Simulation summary

When trigonal Sn$_3$NbS$_2$Se$_6$ [P3m1] is calculated with rVV10 (remark: doubtful: it relaxed to a cell whose proportions differ from the given one's by over 8%), the density of states within about 0.4 eV of the Fermi level is 0.538 states/eV per atom.